When beta-tin selenide is calculated with HSE06 with spin-orbit coupling, the difference between the direct and fundamental band gaps (HSE06+SOC) is 0.11 eV and the HSE06 energy gap without minus with spin-orbit interaction is 0.03 eV.